First-principles data

According to WC, a Te$_\text{Cl}$ center (site 1 of 2) in Zr$_{6}$NiCl$_{15}$ (Im-3m, cubic) (1 in 30) has a density of states within about 0.4 eV of the Fermi level of 0.293 states/eV per atom.
According to PBEsol, Mg$_{2}$PdAu$_{3}$Zn$_{10}$ (Cm, monoclinic) has a density of states within about 0.4 eV of the Fermi level of 0.285 states/eV per atom.
At the rMS-RPBEl level, a Va$_\text{Pd}^{×}$ center (4-fold site) in Pd$_{2}$P (P31m, trigonal) (27-atom cell) shows a density of states within about 0.4 eV of the Fermi level of 0.509 states/eV per atom.
According to PBEsol, a Cd$_\text{Si}$ center in CaF2-type NiSi$_{2}$ (1 in 32) (remark: doubtful) has a density of states within about 0.4 eV of the Fermi level of 0.306 states/eV per atom.
At the r2SCAN level, Ag$_{2}$In$_{6}$Sn (Cm, monoclinic) shows a density of states within about 0.4 eV of the Fermi level of 0.395 states/eV per atom.
At the r²SCAN+SOC level, a H$_\text{i}^{×}$ center in BaCa$_{4}$Zn (P4/mmm, tetragonal) (24-atom cell) shows a density of states within about 0.4 eV of the Fermi level of 1.018 states/eV per atom.
According to SOGGA, SrTiVO$_{5}$ (C2/c, monoclinic) has a density of states within about 0.4 eV of the Fermi level of 0.376 states/eV per atom, a spin polarisation near the Fermi level of 64.21 % and a largest spin moment on one atom of 0.705 μB.
According to r2SCAN, a Va$_\text{V}^{×}$ center in TiVO$_{4}$ (Pnc2, orthorhombic) (24-atom cell) has a density of states within about 0.4 eV of the Fermi level of 0.115 states/eV per atom, a spin polarisation near the Fermi level of -50.73 %, a net spin moment of the cell of 1 μB and a largest spin moment on one atom of 0.402 μB.